DFT results

[DFT-HSE06] ordered In0.125Al0.875N in #8, Pb substituting for Al, ordered compound, not a random alloy, Wyckoff site 2a, 4 × N at d_avg = 1.91 Å, Δμi = 0 for every element i (relative to the pure element) (remark: not checked against measurements): formation energy with the Fermi level at midgap = 5.83 eV, q minimizing the formation energy E_f(q) at EF = Eg/2 above the VBM = 1 e, ΔEf(q = +1) with the Fermi energy at the VBM = 3.56 eV, ΔEf(q = 0) with the Fermi energy at the VBM = 6.58 eV, ΔEf(q = -1) with the Fermi energy at the VBM = 9.80 eV
[DFT-r2SCAN] single silicon vacancy near the boundary between SiO2 and (001) Si0.75Ge0.25 epitaxially strained to Si, 2.2 Å deep in Si0.75Ge0.25 from interface 1, site coordinated by 1 Ge and 3 Si (remark: one site in one model; shallow levels aren't counted; includes a wider rearrangement of the stack; the carrier is trapped on other atoms nearby; its rebonding leaves an atom further out short of a bond): preferred charge state in the p-type limit (Fermi level at the Si0.75Ge0.25 VBM) = 0.00 e, most stable defect charge when the Fermi energy is at the bottom of the Si0.75Ge0.25 conduction band = -1 e
[optB88-vdW on rev-vdW-DF2 geometries] bare Nb(110) substrate, ordered monolayer of the carboxylic acid C11H5F17O2 (R-COOH → RCOO* + ½ H2, R = 1H,1H,2H,2H-perfluorodecyl), 3.72 × 10¹⁴ molecules/cm², 2 per cell (remark: not checked against measurements; a carboxylate has bent over, and binds through its carbon too): reaction energy per molecule relative to the uncoated surface and gas-phase molecules (negative = favorable) = -4.33 eV
[DFT-PBEsol] amorphous InGaZnO4 with 6.9 OH per nm², band of the Ga-F stretch of F bonded to Ga and W (mixed with the Zn-O stretch of OH bonded to two Zn; one mode per cell) at the reacting site before the step O-H* + O-WF5* → (O)2WF4* + HF (earlier: WF6 binds at O-H and loses F as HF), 1.2 nm² cell (remark: not checked against measurements; one small patch, and a learned potential made the glass; less sure, as it couples to atoms that were held): surface-normal component of the infrared intensity per cell = 3.9 km/mol
[optB88-vdW//rev-vdW-DF2] CH3NCH2 on Al-precovered (17.2 nm⁻²), Al-terminated Al3Ta(110), supercell area of 1.4 nm² (remark: the same calculation in rev-vdW-DF2 missed its lab check on clean surfaces; the surface itself rearranges): ΔE_ads (negative for stable adsorption) = -1.78 eV, ΔE_ads relative to the clean surface (positive = weaker adsorption) = -0.18 eV
[DFT-HSE06] cubic diamond (carbon), Co at a substitutional site, net spin moment: 2 μB for charge -1, 3 μB for charge -2: generalised configuration coordinate offset ΔQ between the -1 and -2 charge states = 0.80 amu^½ Å, max. atomic displacement, -1/-2 = 0.10 Å
[one-shot HSE06 on r²SCAN+rVV10 orbitals and geometries] a free-standing (100) film of 6 cation layers cut from polar orthorhombic (Pca21) HfO2, polar axis c, with 1 × (O added as a peroxide) on each face per 25 Å² cell (remark: not checked against measurements; the bare film is only metastable): chemisorption energy per O from O2 as a peroxo species on the bare film (negative when favoured) = 0.281 eV, change in ionization potential relative to the bare film (from the bulk VBM, averaged over both surfaces) = -0.23 eV
[PBEsol on HSE06 geometries] tetragonal rutile stannic oxide, Al–Ga defect pair (Al_Sn–Ga_Sn), charge -1, spin 1/2, about Cs symmetry, nucleus: Ga with 6 O at 1.95 to 2.23 Å, part of the defect, 2.23 Å from the atom with the most spin: ⁶⁹Ga quadrupolar coupling constant CQ = 11.5 MHz, N↑ − N↓ in the atom's Voronoi cell = -0.006 electrons
[r²SCAN-D4/SMD//B3LYP-D4] aqueous cleavage of the Si-O bond of Si(CH2CH2CF3)(OH)2-OSiH3 (a cluster model of a low-k film or a silane's monolayer) by water, 3 additional explicit water molecules, pure water, associative mechanism (remark: this method missed its lab check; the change with temperature is unreliable): log₁₀(k_TST/s⁻¹) per bond (pure H₂O, 80 °C) = -2.1, log₁₀(k_TST/s⁻¹) per bond (pure H₂O, 160 °C) = -1.3
[TASK on r²SCAN geometries] GaAlAs2 (P-4m2) at a substitutional Te doping level of 1.4×10²¹/cm³ (6.25% of As positions), ordered-alloy model without spin-orbit coupling, periodic arrangement of neutral dopant atoms, undoped bulk r2SCAN cell dimensions (remark: not checked against measurements): doping-induced valence band edge shift (aligned at the host cores) = -0.098 eV, remaining spectral weight at the top of the valence band = 99 %, VBM weight on Te = 5.7 %, CBM energy of the doped crystal relative to the pristine CBM, after alignment at the host cores = -0.091 eV, unfolded weight at the conduction band edge Ec = 99 %, Te character of the CBM = 3.1 %
[PBEsol ΔSCF on r²SCAN+rVV10 geometries] bare Ge(100) slab with p(2×2) dimer buckling, N atom (in C6H18N3Sn; bonded to 2 C and Sn) of the adsorbed product of the step Sn(NMe2)4 → Sn(NMe2)3* + NMe2*, adsorbed at a surface density of 0.78 × 10¹⁴ per cm² (remark: not checked against measurements; the product may have lower forms): XPS chemical shift of N 1s relative to nitrogen bonded to 2 C and Sn in gaseous tetrakis(dimethylamino)tin = -0.14 eV
[rev-vdW-DF2] AlHI2 on the (001) face of Al/Cu-terminated η2-CuAl in the b < c < a setting (remark: this method missed its lab check): ΔE_ads (negative for stable adsorption) = -2.30 eV, E_form (ref. Al(s), HI(g), H2(g)) = -3.72 eV
[transition-state theory on RPBE//r²SCAN+rVV10] α-Al2O3 (0001), clean surface, etch step CF4(g) → CF2 (on 1 O) + 2 F (each on 1 Al), with the surface's O-Al formed, and O-Al parted (CF4 breaking its C-F bond), 1.37 nm² supercell (remark: not checked against measurements): log10 of the gas-surface reaction rate per open site in s⁻¹ at 1 Torr and 25 °C, gas phase as the initial state = -30.3, log10 of the gas-surface reaction rate per open site in s⁻¹ at 1 Torr and 250 °C, gas phase as the initial state = -16.4, log10 of the gas-surface reaction rate per open site in s⁻¹ at 1 Torr and 600 °C, gas phase as the initial state = -8.8
[DFT-r2SCAN] GeTe (germanium monotelluride) in #160, polar rhombohedral structure, in biaxial tension in (10-10), equal strains in the plane, free along its normal (remark: past the first instability in r2SCAN): stiffness of the softest long-wavelength acoustic mode at 6% biaxial strain = -2.4 GPa, stiffness of the softest long-wavelength acoustic mode at 8% biaxial strain = -6.4 GPa, stiffness of the softest long-wavelength acoustic mode at 14% biaxial strain = -12.7 GPa
[RPBE//rev-vdW-DF2] CpH(ads) → Cp(ads) + H(ads) on Pt(111) (remark: not checked against measurements): ΔE_rxn (species adsorbed separately) = -0.01 eV
[DD-PBE0 + transition-state theory with r²SCAN prefactors] H at an interstitial site in amorphous In-Hf oxide (In:Hf = 5:1 at. ratio), realization no. 4 of the 155-atom cell (remark: a learned potential made the glass; the activation energy is too high, to judge by measurements on In-Ga-Zn oxides): trap-limited defect diffusivity at 100 °C as log10(D in cm²/s), EF at the CBM, trapping in charge state -1 = -21.3, trap-limited defect diffusivity at 200 °C as log10(D in cm²/s), EF at the CBM, trapping in charge state -1 = -17.0, trap-limited defect diffusivity at 300 °C as log10(D in cm²/s), EF at the CBM, trapping in charge state -1 = -14.1, trap-limited defect diffusivity at 400 °C as log10(D in cm²/s), EF at the CBM, trapping in charge state -1 = -12.1
[r²SCAN+rVV10//rev-vdW-DF2] reaction Ru(tmm)(CO)3* → Ru(CH2C(CH)CH2)(CO)3* + H* on Al/Ru-terminated RuAl(110), tmm: trimethylenemethane (remark: the same calculation in rev-vdW-DF2 missed its lab check; a pose with a barely broken bond is lower; the slab's lower magnetic state isn't used): energy barrier for the surface reaction from the adsorbed initial state = 0.23 eV
[DFT-r2SCAN] interfacial F in the Ru(0001)/N-TiN(111) coincidence interface (N-terminated TiN), substituting for Ru 1.2 Å from the interface plane, one solute atom per 1.01 nm², matched at 16:13 surface cells, rotated by 13.9°, TiN strained by 0.3% and 0.3% (remark: not checked against measurements; an idealized interface, with no sites tried inside the TiN): E_seg relative to a substitutional site in bulk Ru (negative if bound) = -1.85 eV
[r²SCAN on HSE06 geometries] HfZrO4 in Pc, Cr on Hf's site, polar orthorhombic phase, Hf and Zr in alternate (001) planes, charge -2, spin 2, about C1 symmetry, nucleus: Hf with 7 O at 2.04 to 2.29 Å, 3.69 Å from the atom with the most spin: N↑ − N↓ in the atom's Voronoi cell = 0.007 electrons
[HISS + one-dimensional multiphonon theory with HSE06 coupling] ZrSiO4 in I41/amd, Al on Si's site, net spin 2 μB at charge +1 and 1 μB at charge 0 (remark: the same atoms are lower as another defect; from an extrapolated curve; such values missed their lab check badly, and real capture can be far faster): σp (direct multiphonon, 300 K, q = 0) = 1.9e-15 cm²
[DFT-PBEsol] amorphous SiO2 with 4.1 OH per nm², band of the wag of CH2 bonded to C and N (one mode per cell) at the reacting site after the step (O)2Hf(NEtMe)2* + H2O → (O)2Hf(NEtMe)(OH)* + HNEtMe (earlier: Hf(NEtMe)4 binds at O-H and loses NEtMe as HNEtMe, then the grafted group loses NEtMe as HNEtMe to another O-H), 1.5 nm² cell (remark: not checked against measurements; one small patch, and a learned potential made the glass; the product may have lower forms; rough, from few k-points): total in-plane IR intensity per cell (both components added) = 14 km/mol
[rev-vdW-DF2] Cl* on Si-terminated Mo3Si(110) with PF3* preadsorbed at a coverage of 3.7 nm⁻², supercell area of 1.35 nm² (remark: this method missed its lab check on clean surfaces): ΔE_ads (negative for stable adsorption) = -3.27 eV, ΔE_ads relative to the clean surface (positive = weaker adsorption) = 0.08 eV
[PBEsol on r²SCAN geometries] IrSi (iridium monosilicide) in #62, Li impurity, chemical-potential range limited by precipitation of the pure elements or by vacancies forming spontaneously, without other compounds as competing phases (remark: not checked against measurements): equilibrium activation energy for diffusion by the interstitial mechanism, relative to its most stable site (Ir-rich limit) = 1.42 eV, equilibrium activation energy for diffusion by the interstitial mechanism, relative to its most stable site (Si-rich limit) = 2.87 eV
[PBEsol ΔSCF on r²SCAN geometries] CaF2 in Fm-3m, Na on Ca's site next to Y on Ca's site, charge 0, atom: Na with 8 F at 2.37 to 2.52 Å, part of the defect (remark: such values missed their lab check, which had only other elements): Na 1s core-level binding energy shift relative to substitutional Na on the Ca site in charge state -1 = 0.49 eV
[HISS] a regular As-As bond near the interface of Al2O3 on As-terminated GaAs(001), 1.5 Å into the GaAs from interface 2, the lower As-terminated (001) face of GaAs against Al2O3, at a site bonded to 1 Al + 1 As + 2 Ga (remark: one site in one model; shallow levels aren't counted; a lower state of another sort isn't counted; a charge may be bound only by the small cell): preferred charge state in the p-type limit (Fermi level at the GaAs VBM) = 0.00 e, most stable defect charge when the Fermi energy is at the bottom of the GaAs conduction band = -1 e
[DFT-r2SCAN] Ni at the Ir/TiN coincidence phase boundary with (111) planes facing each other and N-terminated TiN, interfacial solute density of one atom per 1.02 nm², 16:13 surface cells in coincidence at 13.9°, TiN side strained by 0.8% and 0.8% (remark: this method missed its lab check; an idealized interface, with no sites tried inside the TiN): Δ(2γ_int) per solute atom in the Rice-Wang model, solute on the TiN fracture surface (negative = embrittling) = 0.66 eV, ΔW_sep (solute on the TiN fracture surface) = 0.10 J m-2
[DFT-r2SCAN] Mo (bcc) grain boundary (Σ3, twist, (110) plane) with Cr solute, lowest-energy site, one solute atom per 0.84 nm²: minimum Cr-Mo distance from the solute = 2.64 Å, Bader charge of the chromium solute = 0.26 e, Hirshfeld magnetic moment on the Cr solute atom = 1.18 μB, Voronoi cell volume of the Cr solute = 15.3 Å3
[HSE06 ΔSCF] amorphous HfO2 on an amorphous InGaZnO4 substrate, O atom (bonded to 1 H at 1.00 Å and 2 Ga at 1.89 to 1.95 Å; bonded to the added H; 3.3 Å into the amorphous InGaZnO4 from the interface) at interstitial H (charge +1; 4.0 Å into the amorphous InGaZnO4 from the interface) in a stack (remark: atoms' shifts narrowly missed their lab check; one small model of the interface): O 1s core-level shift relative to the same atom in the defect-free structure = 1.99 eV
[DFT-PBEsol] β-Si3N4(0001) with 6.0 NH2 and 6.0 NH per nm², band of the antisymmetric Si-N stretch of NH bonded to two Si (2 modes per cell) at the reacting site after the step N-H* + HfI4 → N-HfI3* + HI, 1.5 nm² cell (remark: the product may have lower forms): mean length of the bonds involved in the stretch = 1.716 Å
[DFT-PBEsol] 4H-SiC(0001) surface with each topmost Si atom terminated by one OH group, band of the Si-O stretch of OH bonded to Si (the higher in wavenumber of 2 such; one mode per cell) at the reacting site before the step O-H* + MoO2Cl2 → O-MoO2Cl* + HCl, 1.0 nm² surface cell (remark: an idealized termination): mean length of the bonds involved in the stretch = 1.665 Å
[DFT-r2SCAN] titanium interstitial in amorphous Si4O5N2, in the +3 charge state, mean over the most stable site of each cell (remark: this method missed its lab check; a learned potential made the glass): nearest-neighbor distance of Ti = 1.90 Å
[r²SCAN+rVV10] Hf0.5Zr0.5O2 (polar orthorhombic, No. 29) doped with Ge and Ti on 6.25% and 6.25% of the cation sites respectively, zero stress, single Hf14Zr14Ge2Ti2O64 SQS, homogeneous polarization switching via the tetragonal phase (remark: this method missed its lab check; real films switch at far lower fields): intrinsic switching field from the maximum slope of the energy path, forward = 8.4 MV/cm, Ec,int from the path's maximum slope, backward direction = 7.4 MV/cm